Simulation summary

PBEsol run on otherwise H-covered Si(110), band of the bend of SiH bonded to three Si (4 modes per cell) at the reacting site before the step Cl* + H* → HCl(g) (at two bonded surface atoms (Si-Cl and Ge-H)), 1.3 nm² cell finished: harmonic wavenumber (intensity-weighted mean) = 587 cm-1
PBEsol run on a-SiO2 terminated by OH at an areal density of 4.1 nm⁻², band of the symmetric N-C stretch of CH3 bonded to N (mixed with the rock of CH3 bonded to N; one mode per cell) at the reacting site after the step O-H* + SiMe3(NMe2) → O-SiMe2(NMe2)* + CH4, 1.5 nm² surface cell (remark: such values missed their lab check in r2SCAN+rVV10; one small patch, and a learned potential made the glass; the product may have lower forms) finished: harmonic wavenumber = 920 cm-1